Q: What does RPBE give for diffusion of the Co vacancy along the coincidence interface of Si-terminated CoSi2(111) with Ru(0001) (matched at 7:13 surface cells, rotated by 5.2°, Ru strained by 2% and 2%) (remark: the same calculation in r2SCAN missed its lab check; an idealized interface)?
A: The segregation energy from the same defect in bulk CoSi2 (negative if bound) is -0.47 eV.

Q: What does GGA-PBEsol give for diffusion of the Si vacancy along the coincidence interface of Si-terminated CoSi2(111) with Si-terminated 3C-SiC(111) (matched at 9:13 surface cells, rotated by 13.9°, SiC strained by 1.5% and 1.5%) (remark: the same calculation in r2SCAN missed its lab check; an idealized interface)?
A: The segregation energy from the same defect in bulk CoSi2 (negative if bound) is -0.84 eV.

Q: What does GGA-PBEsol give for diffusion of the Co self-interstitial along the coincidence interface of Si-terminated CoSi2(111) with Ti(0001) (matched at 7:12 surface cells, rotated by 10.9°, Ti strained by -2.2% and -2.2%) (remark: the same calculation in r2SCAN missed its lab check; an idealized interface; the defect probably lies lower away from the interface; not relaxed in its magnetic state; the interface was relaxed in a higher electronic state)?
A: The segregation energy from the same defect in bulk CoSi2 (negative if bound) is 0.01 eV.

Q: What does RPBE give for diffusion of the Si vacancy along the coincidence interface of Si-terminated CoSi2(111) with N-terminated WC-type TaN(0001) (matched at 7:12 surface cells, rotated by 10.9°, TaN strained by -2.2% and -2.2%) (remark: the same calculation in r2SCAN missed its lab check; an idealized interface; a lower structure may exist; the clean interface may be only metastable)?
A: The segregation energy from the same defect in bulk CoSi2 (negative if bound) is -1.26 eV.